PBE+U run on Ca3Mn2O5 in Immm finished: cell volume per atom = 13 Å³/atom